DFT results

Q: What does DFT (r2SCAN) give for ZnGa2S4 in Aem2 (remark: doubtful: it includes the strain energy of another functional's geometry)?
A: The total-energy difference E − E(ordered I-4) is 15.40 meV/atom.

Task: estimate the DFT (PBEsol) result for AgCuIn2Se4 in Fmm2, orthorhombic.
Answer: total-energy difference E − E(ordered I-4) 1.015 meV/atom

Task: estimate the DFT (PBEsol) result for Ag2InAlSe4 in Aem2.
Answer: total-energy difference E − E(ordered I-4) 33.28 meV/atom

Task: estimate the PBE+D3 result for zinc gallium telluride in Aem2, orthorhombic.
Answer: total-energy difference E − E(ordered I-4) 11.41 meV/atom

Task: estimate the PBEsol+D3(BJ) result for InGaAl2N4 in Ama2, orthorhombic (remark: doubtful: it includes the strain energy of another functional's geometry).
Answer: total-energy difference E − E(ordered I-4) 2.669 meV/atom

Task: estimate the MS2 result for NaLiGa2Te4 in P-42c (remark: doubtful: it includes the strain energy of another functional's geometry).
Answer: total-energy difference E − E(ordered I-4) 18.96 meV/atom

Q: What does DFT (r2SCAN) give for Ga4NPAs2 in Ama2 (remark: doubtful: it includes the strain energy of another functional's geometry)?
A: The total-energy difference E − E(ordered I-4) is 2.709 meV/atom.

Q: What does PBE+D3(BJ) give for zinc gallium selenide in Aem2, orthorhombic?
A: The total-energy difference E − E(ordered I-4) is 11.32 meV/atom.

Task: estimate the HSEsol result for Ag2GaAlS4 in Aem2, orthorhombic (remark: doubtful: it includes the strain energy of another functional's geometry).
Answer: total-energy difference E − E(ordered I-4) 68.23 meV/atom

Q: What does PET-OMAD-S (machine-learned potential) give for In2GaAlN4 in I-42m, tetragonal?
A: The total-energy difference E − E(ordered I-4) is 29.65 meV/atom.

Task: estimate the DFT (PBEsol) result for Ag2CdGeSe4 in Fmm2, orthorhombic.
Answer: total-energy difference E − E(ordered I-4) 8.104 meV/atom

Task: estimate the DFT (PBEsol) result for HgIn2Te4 in Fmm2.
Answer: total-energy difference E − E(ordered I-4) -0.356 meV/atom

Q: What does PET-OMat-S (machine-learned potential) give for cadmium gallium selenide in P1, triclinic?
A: The total-energy difference E − E(ordered I-4) is 29.79 meV/atom.